| Formula | Symmetry | Case | Theory | Remark | Result |
|---|---|---|---|---|---|
| GaAl7N8 | Cm | Ru on Al's site, an ordered alloy, on the 4b site with 4 N neighbours at a mean 1.89 Å | HSE06 | - | nearest-neighbour Ru–N distance, charge state -1 2.09 Å; Δr(Ru) from the lattice site, q = -1 0.18 Å; nearest-neighbour Ru–N distance, charge state -2 2.17 Å; Δr(Ru) from the lattice site, q = -2 0.23 Å |
| HfAl | Cmcm | 0.2 at.% excess Al | RPBE + transition-state theory with r2SCAN vibrations | the same calculation in r2SCAN missed its lab check on diffusion in compounds; a lower path may exist | -d ln D/d(1/kBT) at 300 °C, D being the net-transport (not tracer) diffusivity of Hf along a 3.62 eV; log₁₀(Da / cm² s⁻¹) for net Hf transport at 100 °C (non-tracer) -51.7; log₁₀(Da / cm² s⁻¹) for net Hf transport at 300 °C (non-tracer) -34.9; log₁₀(Da / cm² s⁻¹) for net Hf transport at 400 °C (non-tracer) -30.1 |
| amorphous InGaZnO4 of low density (5.24 g/cm³) | - | O atom (bonded to 2 Ga and 1 Zn at 1.83 to 1.96 Å), defect-free, quenched sample 1 | HSE06 on r2SCAN geometries | such values missed their lab check; a learned potential made the glass | oxygen-17 quadrupolar coupling C_Q 5.33 MHz |
| 4H-SiC | - | yttrium substitutional on silicon, 2a site, CN = 4 (C), d_avg = 1.88 Å | r2SCAN with HSE06 band edges | less sure for a partly filled d or f shell; the host's gap may be too narrow; this method missed its lab check | E(+/0) - E_VBM 0.45 eV; E_CBM - E(+/0) 2.69 eV; E(0/-) - E_VBM 0.99 eV; E_CBM - E(0/-) 2.15 eV |
| pair of neutral Au and Hg atoms in vacuum | - | lowest-energy state found, ratio of the interatomic potential to the unscreened nuclear repulsion | scalar-relativistic r2SCAN | not checked against measurements | screening function at an interatomic distance of 1 Å 0.00417; screening function at an interatomic distance of 1.1 Å 0.00296; screening function at an interatomic distance of 1.2 Å 0.00211; screening function at an interatomic distance of 1.3 Å 0.00149; screening function at an interatomic distance of 1.4 Å 0.00106; screening function at an interatomic distance of 1.5 Å 0.000739 |
| dissociation of [Cr(H2O)6]²⁺ into [Cr(OH)(H2O)4]⁺, H2O and H⁺ in water | - | - | ωB97M-V/C-PCM//B3LYP-D4 with no outer waters and a literature proton hydration energy | the same calculation in ωB97M-V/SMD missed its lab check | −log₁₀ Ka (T = 25 °C) 5.0 |
| the gas-phase reaction Sn(tBu)(NMe2)3 → SnH(NMe2)3 + Me2C=CH2 | - | - | PBE0-D3(BJ) | not checked against measurements | enthalpy of reaction at 298 K 95.9 kJ/mol; ΔrS(298 K, 1 bar) 182 J/(mol K) |
| CH3CO on Mo(111) | - | - | RPBE//rev-vdW-DF2 | the same calculation in rev-vdW-DF2 missed its lab check | formation energy (gas-phase references: CH4, H2O, H2) 2.06 eV |
| OH-terminated amorphous SiO2 (4.1 OH nm⁻²) | - | Hf atom (in Br2Hf; bonded to 2 Br, and to 2 O of the surface) of the adsorbed product of the step O-H* + O-HfBr3* → (O)2HfBr2* + HBr (earlier: HfBr4 binds at O-H and loses Br as HBr), areal coverage of 0.69 per square nanometer | r2SCAN on r2SCAN+rVV10 geometries | one small patch, and a learned potential made the glass; the surface is metastable, as it has a lower form; the product may have lower forms | Bader charge on Hf in the ground state 2.41 e; Bader charge on core-ionised Hf, counting the hole's positive charge 2.45 e; Bader electrons gained by the adsorbate upon core-hole creation (overestimates the charge transfer) 0.40 |
| bare α-Al2O3(0001) | - | surface Al atom (bonded to 5 O; 0.7 Å below the adsorbate-free surface's top heavy atom) beside reacted AlMe3 (split into CH3Al (on O) and 2 × CH3 (on Al)), coverage 0.73 per nm² | r2SCAN ΔSCF on r2SCAN+rVV10 geometries | its lab check passed, but had no case like this; other products may be lower | Al 2p3/2 chemical shift referenced to the substrate's own Al 2p3/2 line 0.00 eV; initial-state contribution to the Al 2p3/2 core-level shift relative to the substrate peak -0.19 eV; final-state term of ΔEB(Al 2p3/2) relative to the substrate peak 0.19 eV |
| bare Ru(0001) slab | - | reaction Hf(MeCp)2Me(OMe) → Hf(MeCp)2(OMe)* + Me* (Hf(MeCp)2Me(OMe) = methoxo(methyl)bis(methylcyclopentadienyl)hafnium) at a full inhibitor layer of butylphosphonic acid (bound by BuPO3H2 → PC4H10O3* + ½ H2; 5.7 per nm²), less one molecule per cell,, supercell area of 1.57 nm² | r2SCAN+rVV10 | not checked against measurements; a surface atom is drawn up, over an unknown barrier; from a constrained structure, not a true saddle; the reference layer relaxed to a lower form | ΔETS (vs. separated reactants) 6.86 eV; energy barrier with respect to the adsorbed state 7.61 eV; ΔE‡ shift of the TS level by the inhibitor (inhibited − uninhibited, best site on each) 8.57 eV |
| electron-impact fragmentation of HfFCl3 gas into the cation HfFCl2⁺ and the atomic anion Cl⁻ | - | - | CCSD(T)//ωB97X-D3(BJ) | not checked against measurements | Eth (thermochemical, 0 K) 9.59 eV |
| amorphous HfO2 surface with an OH density of 6.7 nm⁻² | - | (cyclopentadienyl)tris(dimethylamido)hafnium adsorbed on a full inhibitor layer of ethanethiol (bound by EtSH + OH* → C2H5S* + H2O; 3.3 per nm²), 1.19 nm² supercell, gas pressure 10 Pa | transition-state theory on optB88-vdW//r2SCAN+rVV10 | not checked against measurements; one patch of a glass that a learned potential made; with estimated vibrations | log10 θeq of the intact molecule at 250 °C, neglecting reactions -5.1 |
| rock salt TiN | - | zinc substitutional on titanium | r²SCAN | not checked against measurements | one third of the trace of the isotropic elastic dipole tensor, Tr(P)/3 (positive if the defect expands the lattice) 1.5 eV |
| first TS of the aqueous Si(CH3)2(NH2)-NHSiH3 + H3PO4 reaction (Si-N bond breaking, cluster model of SiCN) | - | 3 further explicit waters, etchant at 1 mol/L, associative path; at this point: Si-O forms | ωB97M-V/SMD//B3LYP-D4 | - | Wiberg bond index of the Si–N bond to the leaving group 0.79; IAO charge on the central Si atom 1.57 e; IAO-derived partial atomic charge on the N being displaced -1.15 e; WBI(Si–O, forming) 0.16 |
| gas-phase ion-pair formation e⁻ + YCl2(NHMe) → YCl(NHMe)⁺ + Cl⁻ + e⁻ | - | - | CCSD(T)//ωB97X-D3(BJ) | not checked against measurements | Eth (thermochemical, 0 K) 7.81 eV |